DFT results

With DFT-PBEsol, we obtain for CdPb₂Te₃ (space group C2/m, monoclinic) (fixed CdHg₂Te₃ cell) (remark: doubtful) a density of states N(E) averaged over approximately EF ± 0.2 eV of 0.024 states/eV per atom.